compound, space group, case, functional, result, measured
RaRu2O6, Fd-3m, -, DFT (r2SCAN), ρ 6.87 g/cc; formation energy with respect to competing phases 49 meV per atom; cohesive energy 5.04 eV per atom, -
CsCl-type TiFe, -, -, DFT (PBE), ρ 6.68 g/cc; formation energy with respect to competing phases -125 meV per atom; cohesive energy 5.52 eV per atom; N(EF) 0.23 per eV per atom, density 6.5 g/cm³ (CsCl type)
barium ruthenium oxide (BaRu2O7), "C2, monoclinic", -, DFT (r2SCAN), ρ 5.57 g/cc; cohesive energy 4.84 eV per atom, -
Rb3Cu3Br5Cl3, "Pmmm, orthorhombic", spin polarisation off, r²SCAN+rVV10, ρ 4.18 g/cc; cohesive energy 3.08 eV per atom; N(EF) 0.287 per eV per atom, -
cesium lithium yttrium phosphide (Cs2LiYP2), "P-4m2, tetragonal", -, DFT (r2SCAN), ρ 3.79 g/cc; formation energy with respect to competing phases -1 meV per atom; cohesive energy 3.25 eV per atom, -
InSb, Cmcm, -, DFT (r2SCAN), ρ 6.76 g/cc; formation energy with respect to competing phases 183 meV per atom; cohesive energy 2.54 eV per atom; N(EF) 0.38 per eV per atom, "InSb (F-43m): cohesive energy 2.78 eV per atom (enthalpy of atomisation); InSb (cubic, F-43m): density 5.78 g/cm³"
AgIn2PSe2, "I-4m2, tetragonal", -, DFT (r2SCAN), ρ 5.34 g/cc; formation energy with respect to competing phases 8 meV per atom; cohesive energy 3.16 eV per atom, -
Ag2TiBr6, C2/m, -, rev-vdW-DF2, ρ 4.97 g/cc, -
manganese technetium bromide (MnTcBr6), "P312, trigonal", -, r²SCAN+U, ρ 4.90 g/cc, -
barium niobium oxide (BaNb2O6), "Amm2, orthorhombic", -, DFT (r2SCAN), ρ 5.38 g/cc; formation energy with respect to competing phases 63 meV per atom; cohesive energy 6.59 eV per atom, BaNb2O6 (phase not stated): density 5.44 g/cm³
potassium osmium oxide (KOsO3), "P63/mmc, hexagonal", -, DFT (r2SCAN), ρ 6.91 g/cc; formation energy with respect to competing phases 15 meV per atom; cohesive energy 4.96 eV per atom, -
intermetallic LiAu3, "Pm-3m, cubic", -, DFT (r2SCAN), ρ 15.23 g/cc; formation energy with respect to competing phases -25 meV per atom; cohesive energy 3.33 eV per atom; N(EF) 0.29 per eV per atom, -
platinum gallium iodide (PtGa2I8), "C2/m, monoclinic", -, rev-vdW-DF2, ρ 5.21 g/cc; formation energy with respect to competing phases 17 meV per atom, -
Hg3Te2At2, "I212121, orthorhombic", -, r²SCAN+rVV10, ρ 8.25 g/cc; formation energy with respect to competing phases -35 meV per atom, -
KPrTe4, P4/nbm, -, DFT (PBE), ρ 5.23 g/cc; formation energy with respect to competing phases 11 meV per atom, -
BaSrDyNbO6, F-43m, -, hybrid DFT (HSE06), ρ 6.48 g/cc; formation energy with respect to competing phases 38 meV per atom, -
cesium rubidium copper oxide (CsRbCu2O2), "Immm, orthorhombic", -, DFT (r2SCAN), ρ 4.51 g/cc; cohesive energy 3.54 eV per atom, -
hafnium nickel rhodium silicide (HfNiRhSi), "P63mc, hexagonal", -, DFT (PBE), ρ 10.19 g/cc; formation energy with respect to competing phases 69 meV per atom; cohesive energy 6.17 eV per atom; N(EF) 0.55 per eV per atom, -
uranium ruthenium carbide (U2RuC2), "I4/mmm, tetragonal", -, DFT (r2SCAN), ρ 13.41 g/cc; formation energy with respect to competing phases -53 meV per atom; cohesive energy 6.82 eV per atom; N(EF) 0.52 per eV per atom, -
calcium molybdenum nitride (CaMoN2), "I-42d, tetragonal", -, DFT (PBE), ρ 4.81 g/cc; formation energy with respect to competing phases 363 meV per atom; cohesive energy 5.23 eV per atom; N(EF) 0.62 per eV per atom, -
holmium gold oxide (Ho3AuO6), "P-1, triclinic", -, DFT (r2SCAN), ρ 9.83 g/cc; formation energy with respect to competing phases -30 meV per atom, -
nickel zirconium sulfide (Ni3Zr4S8), "Cm, monoclinic", -, DFT (r2SCAN), ρ 4.88 g/cc; formation energy with respect to competing phases -2 meV per atom; cohesive energy 5.49 eV per atom, -
sodium nickel arsenide (Na2NiAs2), "Cmcm, orthorhombic", -, DFT (r2SCAN), ρ 4.05 g/cc; cohesive energy 2.98 eV per atom, -
Eu(OH)Cl, P63mc, -, DFT (PBE), ρ 4.57 g/cc; formation energy with respect to competing phases 17 meV per atom; cohesive energy 4.26 eV per atom, -
Cs7Rb(PF6)8, "R-3, rhombohedral", -, r²SCAN0, ρ 3.44 g/cc; formation energy with respect to competing phases -1 meV per atom, -
nickel manganese selenide (NiMnSe2), "Pmma, orthorhombic", -, r²SCAN+rVV10, ρ 6.38 g/cc; formation energy with respect to competing phases 33 meV per atom; cohesive energy 4.06 eV per atom, -
La2BNI2, "Cm, monoclinic", -, r²SCAN+rVV10, ρ 5.33 g/cc; cohesive energy 5.13 eV per atom; N(EF) 0.34 per eV per atom, -
intermetallic LaAuAl, "Imm2, orthorhombic", -, DFT (r2SCAN), ρ 8.48 g/cc; cohesive energy 4.47 eV per atom; N(EF) 0.516 per eV per atom, -
calcium rhodium boride (CaRh2B), "P6222, hexagonal", -, DFT (r2SCAN), ρ 6.91 g/cc; formation energy with respect to competing phases 124 meV per atom; cohesive energy 5.28 eV per atom; N(EF) 0.40 per eV per atom, -
perovskite LaWN3, -, -, DFT (r2SCAN), ρ 9.34 g/cc; cohesive energy 6.47 eV per atom, -
manganese vanadium selenide (MnVSe2), "Pnnm, orthorhombic", -, DFT (r2SCAN), ρ 5.71 g/cc; cohesive energy 4.22 eV per atom, -
chromium oxide (Cr8O21), "P-1, triclinic", -, r²SCAN+U, ρ 3.07 g/cc; formation energy with respect to competing phases 38 meV per atom, -